Simulation summary

adsorption system of W(CO)₆ on hydroxylated TiO₂(001) (anatase), 4.7 terminal OH nm^-2, molecular adsorption, coverage 0.78 nm⁻²
functional: RPBE-D3//r²SCAN+rVV10
remark: not checked against measurements; the real surface's reconstruction is left out
adsorption energy (negative if bound): -0.58 eV

indium gallium oxide (amorphous, 3 In per 1 Ga), In atom (bonded to 6 O at 2.10 to 2.51 Å), defect-free, melt-quenched sample 4
functional: r2SCAN meta-GGA
remark: such values missed their lab check, which had only other elements; a learned potential made the glass; the sign means little, as η is near 1
quadrupole coupling C_Q of ¹¹⁵In: -162 MHz
field-gradient asymmetry η: 0.94

an interstitial O2 molecule in amorphous In-Ga-Zn oxide (In:Ga:Zn = 5:1:6), at a site beside a void where it rests at charge 0 as a triplet O2 molecule, with O bonded to no metal, and O bonded to no metal, Fermi level at the conduction band minimum, against O2 gas
functional: DD-PBE0
remark: a learned potential made the glass; not checked against measurements, and a related check on crystals missed; without dispersion; one site in one model; includes a lasting rearrangement of the glass
formation energy (charge -2): -0.49 eV

O₂* → 2 O* on Si-terminated PtSi(011) (b < a < c setting)
functional: harmonic transition-state theory on optB88-vdW//rev-vdW-DF2
remark: the same calculation in rev-vdW-DF2 missed its lab check on barriers; the surface itself rearranges; it probably has a faster way to split; no saddle, as the path falls straight to the products; a reactant or product has no intact minimum
log10 of the backward rate constant in s⁻¹ (300 °C, per site at unit coverages): -12.5

beta-Si₃N₄, C–Hf complex (CSi–HfSi), charge +1, C1 symmetry, local vibrational mode: the 2nd highest of 3
functional: PBEsol at r²SCAN's lattice
harmonic wavenumber: 1297 cm-1

amorphous Si₂₈B₆P₄O₇₅ (BPSG, 3 B : 2 P : 14 Si), reaction B-O + H2 → B-H + H-O of one molecule with one B-O bond, one typical scissile bond of 1.35 Å, first coordination shell of the attacked B: 3 O, of the leaving O: 1 B and 1 Si subtending 149°
functional: r²SCAN on r²SCAN+rVV10 geometries
remark: barely checked against measurements; the glass is a bond-switching model; probably about 0.2 eV too low, to judge by coupled cluster on molecules; the attacked bond doesn't fully break
transition-state energy (relative to the free gas and the empty glass): 2.24 eV
activation barrier (from the molecule's lowest state beside the bond): 2.24 eV

aqueous [In(C2H3N3)(H2O)5]³⁺, octahedral, singlet, ligand bound by 1 ring N, protonated at ring N; ligand, in any protonation state: 1,2,3-triazole
functional: ωB97M-V/SMD//B3LYP-D4 with 12 explicit outer waters
total intrinsic atomic orbital charge on the outer waters: 0.88 e

oxygen vacancy point defect in non-crystalline Ga₂O₃, realization no. 4 of the 180-atom cell
functional: DD-PBE0 + transition-state theory with r²SCAN prefactors
remark: a learned potential made the glass; not checked against measurements; corrected for the glass's own relaxation; a lower path may be missing
activation energy of the defect's diffusivity (charge +2, 100 to 400 °C): 1.72 eV
log10 of the diffusivity's Arrhenius prefactor in cm²/s (charge +2, 100 to 400 °C): -0.4

freestanding Hf₀.₅Zr₀.₅O₂ membrane with (011) faces and 7 cation layers, derived from the centrosymmetric Pbcn polymorph, Miller indices referred to a 4.9 × 5.7 × 5.2 Å cell, alternating Hf and Zr planes, clean surface
functional: HSE06 on r²SCAN+rVV10 geometries
remark: not checked against measurements
surface energy (mean of both faces): 1.59 J/m²
energy relative to the bulk monoclinic (P21/c) phase: 625.6 meV per cation
energy of the crystal that it was cut from relative to the bulk monoclinic (P21/c) phase: 84.1 meV per cation
magnitude of the difference between its faces' vacuum levels: 0.26 eV

thermal ALD of RuSi on Ru/Si-terminated CsCl-type RuSi(110) from RuCp2, then Si3H8, doses: 10 Pa for 2 s then 100 Pa for 10 s, with 5 s purges
functional: a mean-field microkinetic model on r²SCAN+rVV10//rev-vdW-DF2 (worse than guessing on published processes)
remark: this model missed its lab check; growth from the precursor alone may be false; the model has no sink for the precursor's carbon, so any that stays limits growth; no growth of RuSi, with solid C favoured; that may be false, as this functional puts deposition too far uphill
net Ru growth per cycle (400 °C): 0.060 atoms/nm²
net Si growth per cycle (400 °C): 0.090 atoms/nm²

Cu(111) (clean) vs. a-HfO₂ (6.7 OH nm⁻²), initial uptake of HfCl4 after the inhibitor butylphosphonic acid (100 Pa; a full layer wherever it stays), precursor partial pressure 10 Pa
functional: transition-state theory on r²SCAN+rVV10 (no better than guessing on published processes)
remark: this method missed its lab check on sticking probabilities; first steps on ideal surfaces, not a film's selectivity; one patch of a glass that a learned potential made; the limits are for a further step that takes 1 s or no time; this approach missed its lab check on selectivity; uptake on Cu(111) is rough; uptake on HfO2 may be too high
lower limit of log10 of the uptake rate on Cu(111) over that on HfO2 (150 °C): -15.8
lower limit of log10 of the uptake rate on Cu(111) over that on HfO2 (250 °C): -16.0
lower limit of log10 of the uptake rate on Cu(111) over that on HfO2 (350 °C): -16.1
upper limit of log10 of the uptake rate on Cu(111) over that on HfO2 (150 °C): -8.9
upper limit of log10 of the uptake rate on Cu(111) over that on HfO2 (250 °C): -7.9
upper limit of log10 of the uptake rate on Cu(111) over that on HfO2 (350 °C): -7.2

gaseous C2H3, name: vinyl radical
functional: PBE0-D3(BJ)//ωB97X-D3(BJ)
adiabatic ionization energy: 8.70 eV

P2O5-SiO2 glass with an atomic ratio Si:P of 8:1 (model composition Si₃₂P₄O₇₄), one N2 molecule, transition state at the bottleneck of one cell, in a ring of 6 Si, 1 P and 7 O atoms, centered 1.99 Å from the nearest atom of the unperturbed glass, shortest contact N–O 2.55 Å
functional: r²SCAN+rVV10
remark: the glass is a bond-switching model
harmonic wavenumber of the guest with the glass held still (highest mode): 2490 cm-1
harmonic wavenumber of the guest with the glass held still (2nd highest mode): 300 cm-1
harmonic wavenumber of the guest with the glass held still (3rd highest mode): 240 cm-1
harmonic wavenumber of the guest with the glass held still (4th highest mode): 170 cm-1
harmonic wavenumber of the guest with the glass held still (5th highest mode): 150 cm-1

m-HfO₂, oxygen divacancy (VO–VO), charge -3, spin 1/2, on the O site with 4 Hf at a mean 2.20 Å and the O site with 4 Hf at a mean 2.20 Å, about Ci symmetry, nucleus: Hf with 7 O at 2.06 to 2.26 Å, 3.37 Å from the atom with the most spin, mean of 2 alike
functional: r²SCAN on HSE06 geometries
net spin on the atom (in its Voronoi cell): 0.004 electrons

cleavage of iodine from surface-bound SiIN(CH₃)₂, with SiN(CH₃)₂ and I both staying adsorbed, on tetragonal MoSi₂(112) terminated by silicon
functional: RPBE//rev-vdW-DF2
activation barrier from the adsorbed reactant: 0.10 eV

oxidative addition reaction Ru(CH₂CHCHCH₂)(CO)₂ + NH₃ → RuH(CH₂CHCHCH₂)(NH₂)(CO)₂ in the gas phase
functional: transition-state theory with Eckart tunneling on PBE0-D3(BJ)//ωB97X-D3(BJ)
remark: the same calculation in ωB97M-V missed its lab check on rates; part of the path wasn't followed, so the barrier may be higher; may be far slower at low pressure
log10 of the rate constant in cm³ molecule⁻¹ s⁻¹ (100 °C, high-pressure limit): -27.4
log10 of the rate constant in cm³ molecule⁻¹ s⁻¹ (200 °C, high-pressure limit): -24.5
log10 of the rate constant in cm³ molecule⁻¹ s⁻¹ (300 °C, high-pressure limit): -22.6
log10 of the rate constant in cm³ molecule⁻¹ s⁻¹ (400 °C, high-pressure limit): -21.2